Formula & Symmetry & Case & Method & Remark & Total magnetization of the cell [μB] & Highest spin magnetic moment among all atomic sites [μB] \\
\hline
BN (boron nitride) & P-6m2 & C at the N position (site 1 of 2), 1/24 substitution & rVV10 & - & 1 & 0.212 \\
beta-trisilicon tetranitride & P63/m & neutral Si vacancy defect, supercell size: 28 atoms & PBE+D3(BJ) & - & 3.912 & 0.816 \\
Hf3N4 (trihafnium tetranitride) & I41/amd & Bi at the Hf position (4-fold site), 1/12 substitution & LAK & doubtful & 0.000 & 0.000 \\
ordered Mg0.5Zn0.5O & P3m1 & neutral Zn vacancy defect, supercell size: 36 atoms & GGA-PBEsol & - & 2 & 0.239 \\